Simulation summary

1. Ni₃Si (Pm3̄m, No. 221), under biaxial strain of +2.4% in the (111) plane: DFT-PBE lowest zone-centre optic mode frequency (negative when imaginary) 165.9 cm^-1
2. Sn₃MgO₄ (Cm, No. 8): PBE+D3(BJ) largest O–ligand distance in the first coordination shell 2.748 Å